First-principles data

- ordered In<sub>0.5</sub>Al<sub>0.5</sub>P (P-4m2, #115), Cu<sub>In</sub> center: DFT-HSE06 d<sub>NN</sub>(Cu–P) at q = 0 2.35 Å, Cu displacement from the ideal lattice site, charge state 0 0.01 Å, d<sub>NN</sub>(Cu–P) at q = -1 2.35 Å, Cu displacement from the ideal lattice site, charge state -1 0.01 Å, d<sub>NN</sub>(Cu–P) at q = -2 2.34 Å, Cu displacement from the ideal lattice site, charge state -2 0.01 Å